We ran r²SCAN on Pd13Te2 [P-1] and found that its surface energy of the lowest termination of the easiest face is 0.69 J/m² and its work function of the lowest termination of the easiest face is 4.52 eV.
We ran r²SCAN on Lu17Al6TaO36 [P1, #1] and found that its density is 8.77 g/cm³ and its cohesive energy is 7.04 eV/atom.